We ran r²SCAN on P on O's site in bixbyite In2O3 (space group Ia-3) (charge +3, P relaxed off the site, like an interstitial beside a vacancy) and found that its distance from P to In (the 3rd nearest In among the neighbors of P and of its starting site) is 3.44 Å, its stretching force constant between P and In (the 3rd nearest In among the neighbors of P and of its starting site) is 0.6 eV/Å², its distance from P to In (the 4th nearest In among the neighbors of P and of its starting site) is 3.77 Å and its stretching force constant between P and In (the 4th nearest In among the neighbors of P and of its starting site) is 0.4 eV/Å².